First-principles data

DFT (PBEsol) predicts that MgCoNi2C [P4/mmm] has a calculated bandgap energy of 0.00 eV.

DFT (LDA) predicts that ordered SnS0.5Se0.5 [P21/c] has a volume per atom of 24.4 Å³/atom.